Computed values

PBEsol on rescaled r2SCAN geometries run on OsAl intermetallic (space group Pm-3m), freestanding 0.21 nm thick membrane with (110) surface orientation, made, 1 monolayer, 300 K, transport along [1-10] (remark: not checked against measurements; the relaxation wasn't fully converged) finished: G_ball/W (ΔE_F = -0.2 eV) = 5.23 G₀/nm, G_ball/W (ΔE_F = -0.1 eV) = 5.19 G₀/nm, G_ball/W (ΔE_F = +0.1 eV) = 4.80 G₀/nm, G_ball/W (ΔE_F = +0.2 eV) = 4.47 G₀/nm
PBEsol on rescaled r2SCAN geometries run on tantalum(III) nitride (space group Fm-3m), freestanding 3.08 nm thick membrane with (100) surface orientation, made, number of atomic layers: 14, T: 300 K, transport axis: [001] (remark: not checked against measurements; partly reconstructed from the ideal cut) finished: G_ball/W (ΔE_F = -0.2 eV) = 49.5 G₀/nm, G_ball/W (ΔE_F = -0.1 eV) = 50.9 G₀/nm, G_ball/W (ΔE_F = +0.1 eV) = 51.9 G₀/nm, G_ball/W (ΔE_F = +0.2 eV) = 51.8 G₀/nm
DFT-r2SCAN run on HfN (space group Fm-3m), free-standing 1.8 nm thick (100) film, 8 atomic layers, 300 K, current along [011] (remark: not checked against measurements) finished: ballistic conductance per unit width = 22.2 G₀/nm, Sharvin conductance per unit area = 0.953 ×10¹⁵ S/m², ballistic conductance per area normalized to the bulk value = 0.825, CRTA conductivity divided by the bulk value at identical τ = 0.736
RPBE on rescaled r2SCAN geometries run on zirconium disilicide (space group Cmcm), freestanding 0.84 nm thick membrane with (110) surface orientation, made, atomic layers: 14, termination: Si on both faces, as-cut spacing to next Si layer: 0.37 Å, temperature: 300 K, transport direction: [1-10] (remark: not checked against measurements) finished: G_ball/W (ΔE_F = -0.2 eV) = 3.46 G₀/nm, G_ball/W (ΔE_F = -0.1 eV) = 3.30 G₀/nm, G_ball/W (ΔE_F = +0.1 eV) = 2.40 G₀/nm, G_ball/W (ΔE_F = +0.2 eV) = 2.31 G₀/nm
PBEsol on rescaled r2SCAN geometries run on copper dialuminide (space group I4/mcm), freestanding 0.75 nm thick membrane with (101) surface orientation, made, 12 atomic planes, both sides ending in Al 0.34 Å above the adjacent Cu plane as cut, ordered N overlayer adsorbed on the upper side at 4.3 atoms nm⁻², current in the [010] direction at 300 K (remark: not checked against measurements; partly reconstructed from the ideal cut) finished: G_ball/W (ΔE_F = -0.2 eV) = 4.72 G₀/nm, G_ball/W (ΔE_F = -0.1 eV) = 4.46 G₀/nm, G_ball/W (ΔE_F = +0.1 eV) = 4.51 G₀/nm, G_ball/W (ΔE_F = +0.2 eV) = 4.72 G₀/nm